Task: estimate the r²SCAN result for a Tl_Cd center in tetragonal ordered Mg₀.₂₅Cd₀.₂₅Hg₀.₅Se (space group I4̄2m, no. 121) (site fraction 1/4).
Answer: substitution energy E_sub 1.32 eV

Q: What does HISS give for a (100) slab of Ni₄Ir (approx. thickness: 8 Å, orientation: {310} (parent cubic basis), substitution: Cu for outermost Ni)?
A: The electronic DOS in a window of about ±0.2 eV centered on the Fermi energy is 0.260 states/eV per atom, the spin polarisation of the electronic states near the Fermi level is -15.84 % and the largest atomic spin magnetic moment is 1.123 μ_B.

Task: estimate the TASK result for a sheet of HMnCl3.
Answer: largest atomic spin magnetic moment 4.633 μ_B

Task: estimate the GGA-PBEsol result for a (001) slab of monoclinic AlNaSe₂ (space group C2/m, no. 12) (t_film = 16.9 Å).
Answer: ionization potential (IP) 6.23 eV

Task: estimate the r²SCAN result for a neutral V_O center (6-fold site) in tetragonal TiMgLi₂O₄ (space group I4̄m2, no. 119) (40 atoms per supercell, pure elements as reference).
Answer: ΔEf 6.24 eV

Q: What does PET-OMAD-S (machine-learned potential) give for a neutral Rh-on-Mg antisite in MgRh2Al (space group P4/mmm) (32-atom cell, from the pure elements)?
A: The ΔEf is 1.78 eV.

Q: What does HSE give for Fe11Si5 (space group Pm-3m)?
A: The electronic DOS in a window of about ±0.4 eV centered on the Fermi energy is 0.402 states/eV per atom, the spin polarisation of the electronic states near the Fermi level is -44.11 % and the largest atomic spin magnetic moment is 3.090 μ_B.

Task: estimate the r²SCAN result for tetragonal ZnRu₄Hf₅ (space group P4/mmm, no. 123).
Answer: average volume per atom 17.0 A^3/atom

Task: estimate the r²SCAN result for a neutral Ta vacancy in TaV2Ru (space group F-43m) (32-atom cell).
Answer: avg. 1NN radial relaxation around the defect (+ outward, − inward) -0.088 Å and greatest distance moved by any host atom 0.196 Å

Task: estimate the r²SCAN result for a Cu_Cr center in cubic IrCr₂ (space group Fd3̄m, no. 227) (site fraction 1/16).
Answer: electronic DOS in a window of about ±0.4 eV centered on the Fermi energy 0.761 states/eV per atom

Q: What does HSE give for Ga substituting for Sn (site 2 of 2) in TaSn2PtSe8 (space group P3m1) (12.5% Ga)?
A: The electronic DOS in a window of about ±0.4 eV centered on the Fermi energy is 0.217 states/eV per atom.

Q: What does vdW-DF2 give for a neutral Ta_Ge center (site 1 of 2) in tetragonal YGe₂TaO₈ (space group I4̄, no. 82) (24 atoms per supercell, pure elements as reference) (remark: doubtful: it includes the strain energy of another functional's geometry)?
A: The ΔEf is -2.72 eV.